Within r²SCAN, scheelite-type calcium selenate is found to have an electron effective mass m* of 0.55 m_0.
Fe2Pt7 (P-31m, No. 162) (+1.5% axial strain in the [0001] direction) was studied in MEAM (force field), where its average volume per atom equals 14.4 A^3/atom.
Pb3BeSSe3 (Cm, No. 8) was studied in MACE-MPA-0 (machine-learned potential), where its formation enthalpy equals -0.50 eV/atom.
Within r²SCAN, Sr2WO4 (I4/mmm, No. 139) (+3% biaxial strain parallel to (100)) is found to have a lattice parameter a of 3.926 angstrom, a cell parameter along the c axis of 13.33 angstrom, a mass density of 6.848 g/cm³, an average nearest-neighbor distance of 2.176 angstrom, a minimum distance from W to its nearest neighbors of 1.963 angstrom and a longest W–X distance (X = first-shell neighbor) of 2.147 angstrom.
Pb2BO3Br (P321, No. 150) was studied in GGA-PBEsol, where its formation enthalpy equals -1.69 eV/atom.
Within rev-vdW-DF2, W2HfS2Se4 (P3m1, No. 156) is found to have a DOS within ~0.2 eV of EF of 0.157 states/eV per atom.
Within rVV10, HgMoO4 (mercury(II) molybdate) (I4_1/a, No. 88) is found to have a calculated Eg^dir of 1.682 eV.
Within r²SCAN, CaPbTe2 (P4/mmm, No. 123) is found to have an electron effective mass m* of 0.15 m_0.
LiHfRhGe (F-43m) was studied in LDA, where its formation enthalpy equals -0.79 eV/atom.
Y2IrNi3 (R-3m) was studied in r²SCAN, where its lattice parameter a equals 5.044 angstrom, its cell parameter along the c axis equals 12.87 angstrom, its mass density equals 9.592 g/cm³ and its average nearest-neighbor distance equals 2.682 angstrom.
Within r²SCAN, Cr6RuPd (Pm-3) is found to have a mass density of 8.801 g/cm³, a lattice parameter a of 4.611 angstrom and an average nearest-neighbor distance at the 14-coordinate Cr site of 2.681 angstrom.
Within HSE06, Mg3As2O8 (Cmce, No. 64) is found to have a calculated Eg^dir of 5.126 eV.
Within r²SCAN, NbLi7 (Fm-3m, No. 225) (remark: doubtful: the cell is unstable against strain in DFT) is found to have an elastic stiffness constant C11 of 8.15 GPa, an elastic stiffness constant C12 of 28.06 GPa and an elastic stiffness constant C44 of 18.03 GPa.
Within LDA, Ru3Pt2Ag (Cm) is found to have a DOS within ~0.2 eV of EF of 1.136 states/eV per atom.
Within HSEsol, Ni3In (P63/mmc) is found to have a DOS within ~0.2 eV of EF of 0.341 states/eV per atom, a spin polarization around the Fermi energy of -12.49 % and a maximum local spin moment of 0.568 μ_B.
Within GGA-PBEsol, Au2CdSiTe4 (I-42m, No. 121) is found to have a calculated energy gap of 0.00 eV.